DFT results

Calculations on an O atom (bonded to 1 Ga and 2 Zn; to 1 In, 1 Ga and 2 Zn without the defect; 3.09 Å from the defect) at an O vacancy holding two H (charge +2; as one H on metal and a hydroxyl; the missing O was bonded to 3 In and 1 Zn; nearest metals Zn at 1.9 Å, In at 2.1 Å, In at 2.2 Å, Ga at 3.7 Å and In at 3.8 Å) in amorphous indium gallium zinc oxide with an atomic ratio of In:Ga:Zn = 2:1:2 with r2SCAN (remark: not checked against measurements; a learned potential made the glass; without the cell's charged background, about 0.2 eV higher per unit of positive charge; with the core hole its sign may differ) yield an initial-state O 1s binding-energy shift (relative to its element's mean in the defect-free film) of 0.32 eV and an initial-state O 1s binding-energy shift (relative to the same atom without the defect) of -0.10 eV.
Calculations on an O atom (bonded to 1 In and 3 Zn; 3.89 Å from the defect) at an O vacancy (charge +2; the missing O was bonded to 1 In and 3 Zn; nearest metals Zn at 2.3 Å, In at 2.3 Å, Zn at 2.6 Å, Zn at 2.7 Å and Zn at 2.7 Å) in amorphous In-Zn oxide (In:Zn = 1:3) with r2SCAN (remark: not checked against measurements; a learned potential made the glass; without the cell's charged background, about 0.2 eV higher per unit of positive charge; with the core hole its sign may differ) yield an initial-state O 1s binding-energy shift (relative to its element's mean in the defect-free film) of 0.02 eV and an initial-state O 1s binding-energy shift (relative to the same atom without the defect) of 0.24 eV.